Simulation summary

Formula & Symmetry & Case & Method & Remark & Result \\
\hline
Y$_{5}$AsSb$_{4}$(110) surface & I4/mmm, No. 139 & 12.1 Å slab & LDA & - & density of states within about 0.2 eV of the Fermi level 0.125 states/eV per atom \\
Sn$_{2}$Ge$_{6}$Se$_{6}$TeS & Imm2, No. 44 & - & GGA-PBEsol & - & electron effective mass 0.27 m_e \\
beta-MgMoO$_{4}$ & C2/m, No. 12 & point defect $\mathrm{Ta_{Mo}}$ (site 2 of 2), 1 out of 4 & WC & doubtful: it includes the strain energy of another functional's geometry & substitution energy -0.3 eV \\
CuGaSi$_{2}$O$_{6}$ & R3, No. 146 & neutral point defect $\mathrm{V_{O}}$ (next to 1 Cu and 2 Si), supercell size: 40 atoms, reference: pure elements & MACE-MPA-0 (machine-learned potential) & - & formation energy 4.5 eV \\
YTi2Ni9 & R-3m & - & SevenNet-l3i5 (machine-learned potential) & - & formation energy -0.4 eV/atom \\
intermetallic PdAuAg$_{6}$ & P$\bar{6}$m2, No. 187 & neutral point defect $\mathrm{Ag_{i}}$, cell size N$_{atoms}$ = 24 & AM05 & - & density of states within about 0.4 eV of the Fermi level 0.274 states/eV per atom \\
Ga$_{2}$TeSe & C2/m, No. 12 & - & PBEsol+D3(BJ) & - & electron effective mass 0.13 m_e \\
zirconium nickel silicide (ZrNiSi$_{2}$) & Cmcm, No. 63 & (100) face, 9.2 Å slab & r²SCAN & - & density of states within about 0.2 eV of the Fermi level 0.446 states/eV per atom \\
cesium silver phosphide (Cs$_{3}$Ag$_{3}$P$_{2}$) & R$\bar{3}$m, No. 166 & - & PBEsol+D3(BJ) & - & theoretical band gap 1.5 eV \\
CaZrO3 & R-3 & (10-11) surface, 9.2 Å film & r²SCAN & - & electron affinity 1.1 eV \\
Heusler FeCo$_{2}$Ge & Fm$\bar{3}$m, No. 225 & point defect $\mathrm{Ti_{Fe}}$, 1 out of 8 & r2SCAN+rVV10 & - & substitution energy -0.9 eV \\
intermetallic Ir$_{2}$CoZn & I$\bar{4}$m2, No. 119 & - & PBEsol+SOC & - & density of states within about 0.2 eV of the Fermi level 0.893 states/eV per atom \\
Ag2SbTe2Se & Cmc21 & (110) surface, 12.4 Å film & GGA-PBEsol & - & work function 5.1 eV \\
Hg$_{2}$SeTe & I$\bar{4}$2d, No. 122 & point defect $\mathrm{Sb_{Te}}$, 1 out of 8 & MACE-MPA-0 (machine-learned potential) & - & substitution energy 0.7 eV \\
cobalt silicide (Co$_{2}$Si$_{3}$) & - & (0001)-oriented film, film thickness ~9 Å & LDA & - & density of states within about 0.2 eV of the Fermi level 0.695 states/eV per atom \\
intermetallic Pt$_{3}$Cu & - & (110)-oriented film, parent-cubic {100} orientation, thickness of about 10 Å, with replacement of the outermost platinum by nickel & GGA-PBEsol & - & density of states within about 0.2 eV of the Fermi level 1.528 states/eV per atom; spin polarisation near the Fermi level -48.12 %; largest spin moment on one atom 0.838 μB \\
Nb6CrGa2 & P31m & Cd substituting for Ga, 1 in 6 & PET-MAD-S 1.6 (machine-learned potential) & - & substitution energy 2.1 eV \\
RbBC$_{4}$N$_{4}$ & I4$_{1}$/a, No. 88 & neutral point defect $\mathrm{V_{Rb}}$, supercell size: 40 atoms, reference: pure elements & LDA & doubtful: it includes the strain energy of another functional's geometry & formation energy 7.6 eV \\
Hf6Zr2N & Fm-3m & - & GGA-PBEsol & - & theoretical band gap 0.0 eV \\
Ta$_{2}$InSe$_{2}$S$_{2}$(100) surface & Imm2, No. 44 & 8.5 Å slab & LDA & - & density of states within about 0.2 eV of the Fermi level 0.363 states/eV per atom \\
calcium platinum phosphide (CaPtP) & P$\bar{3}$m1, No. 164 & neutral point defect $\mathrm{V_{Pt}}$, supercell size: 54 atoms, reference: pure elements & GGA-PBEsol & doubtful & formation energy 1.8 eV \\
intermetallic Ir$_{2}$Rh(0001) surface & P$\bar{3}$m1, No. 164 & 6.6 Å slab & LDA & - & density of states within about 0.2 eV of the Fermi level 1.476 states/eV per atom \\
cesium silver chloride (CsAgCl$_{2}$) & - & (001)-oriented film, film thickness ~11 Å & r²SCAN & - & electron affinity 2.3 eV \\
Ba3CaZn4Sn4 & C2/m & - & SevenNet-l3i5 (machine-learned potential) & - & shear modulus (Hill average) 13.65 GPa; Young's modulus (Hill average) 36.10 GPa; highest zone-centre vibration of the computed cell 162.8 cm⁻¹; Poisson's ratio (Hill average) 0.322; longitudinal speed of sound in a polycrystal 3.112 km/s; transverse speed of sound in a polycrystal 1.595 km/s \\